Computed values

When the (001) surface of Au6Ag2Zn3 (C2/m) (10.3 Å film) is calculated with r²SCAN, the density of states within about 0.2 eV of the Fermi level is 0.271 states/eV per atom.
We ran HSE on Sc<sub>2</sub>ZrGa<sub>2</sub> (No. 127) and found that its density of states within about 0.2 eV of the Fermi level is 0.927 states/eV per atom.
When ZrRuPdGa (No. 119) is calculated with r2SCAN+D3(BJ)-ATM, the density of states within about 0.2 eV of the Fermi level is 0.279 states/eV per atom and the mean Fermi velocity is 6.733 10⁵ m/s.
We ran r²SCAN on the (010) surface of AgAu3Sn (C2/c) (14.8 Å film) and found that its density of states within about 0.2 eV of the Fermi level is 0.275 states/eV per atom.
We ran GGA-PBEsol on VPd<sub>2</sub>Au (11-20) (No. 160) (slab thickness = 6.9 Å) and found that its density of states within about 0.2 eV of the Fermi level is 0.904 states/eV per atom.
We ran HSE on Au<sub>2</sub>AgCuIn (11-20) (No. 160) (slab thickness = 8.9 Å) (remark: doubtful) and found that its density of states within about 0.2 eV of the Fermi level is 0.272 states/eV per atom.
We ran HSE on the (010) surface of Fe2Zr3Si4 (C2/m) (7.8 Å film) and found that its density of states within about 0.2 eV of the Fermi level is 0.322 states/eV per atom, its spin polarisation near the Fermi level is -14.16 % and its largest spin moment on one atom is 2.930 μB.
When Ti<sub>2</sub>Ni<sub>3</sub>Cu (11-20) (No. 164) (slab thickness = 4.1 Å) is calculated with GGA-PBEsol, the density of states within about 0.2 eV of the Fermi level is 0.975 states/eV per atom.
We ran HSE on GdCuGe (11-20) (No. 194) (slab thickness = 6.3 Å) and found that its density of states within about 0.2 eV of the Fermi level is 0.429 states/eV per atom, its spin polarisation near the Fermi level is -7.99 % and its largest spin moment on one atom is 7.237 μB.
We ran GGA-PBEsol on the (11-20) surface of Ti2Ta2Ru3Cu (R3m) (8.7 Å film) and found that its density of states within about 0.2 eV of the Fermi level is 0.706 states/eV per atom.
We ran GGA-PBEsol on a (110) surface slab of CrZn<sub>4</sub> (film thickness ~13 Å, {210}-oriented with respect to the parent cubic axes) and found that its density of states within about 0.2 eV of the Fermi level is 0.392 states/eV per atom and its spin polarisation near the Fermi level is -13.04 %.
We ran LDA on Ba<sub>3</sub>Mg<sub>2</sub> (1 0 1) (No. 123) (slab thickness = 8.4 Å) and found that its density of states within about 0.2 eV of the Fermi level is 1.082 states/eV per atom.
When La<sub>4</sub>YGa<sub>5</sub> (1 1 0) (No. 123) (slab thickness = 5.2 Å) is calculated with r²SCAN (remark: doubtful), the density of states within about 0.2 eV of the Fermi level is 0.652 states/eV per atom.
When a (11-20) surface slab of NiF<sub>3</sub> (around 10 angstroms thick, outermost fluorine swapped out for bromine) is calculated with GGA-PBEsol, the density of states within about 0.2 eV of the Fermi level is 0.236 states/eV per atom, the spin polarisation near the Fermi level is 2.94 % and the largest spin moment on one atom is 1.635 μB.
We ran vdW-DF-cx on the (110) surface of FeRh2In (Fm-3m) (4.4 Å film) and found that its density of states within about 0.2 eV of the Fermi level is 0.657 states/eV per atom, its spin polarisation near the Fermi level is -25.84 % and its largest spin moment on one atom is 3.256 μB.
When a (110) film of Hf3RhCu2 (about 9 Å thick ({110} on the underlying cubic axes), with Ni for the outermost Cu) is calculated with HSE, the density of states within about 0.2 eV of the Fermi level is 0.503 states/eV per atom.